r2SCAN gives a Ga atom (bonded to 4 O; to 5 O without the defect; 2.30 Å from the defect) at an O vacancy holding two H (charge +2; as one H on metal and a hydroxyl; the missing O was bonded to 1 In, 2 Ga and 1 Zn; nearest metals Ga at 1.8 Å, Ga at 2.3 Å, In at 2.4 Å, Zn at 2.8 Å and Ga at 3.4 Å) in amorphous mixed oxide of indium, gallium and zinc in the atomic proportions 2:3:1 (remark: not checked against measurements; a learned potential made the glass; without the cell's charged background, about 0.2 eV higher per unit of positive charge; with the core hole its sign may differ) an initial-state ΔBE(Ga 1s) vs. the Ga mean in the defect-free film of 0.62 eV and a defect-induced initial-state shift in the Ga 1s binding energy of the same atom of 0.38 eV.
r2SCAN predicts that a Ga atom (bonded to 4 O; 2.54 Å from the defect) at interstitial H (charge +1; as a hydroxyl; nearest metals Ga at 2.2 Å, Ga at 2.5 Å, In at 2.6 Å, Ga at 2.8 Å and Ga at 3.0 Å) in amorphous In-Ga oxide (In:Ga = 1:5) (remark: not checked against measurements; a learned potential made the glass; without the cell's charged background, about 0.2 eV higher per unit of positive charge; with the core hole its sign may differ) has an initial-state ΔBE(Ga 1s) vs. the Ga mean in the defect-free film of 0.22 eV and a defect-induced initial-state shift in the Ga 1s binding energy of the same atom of 0.17 eV.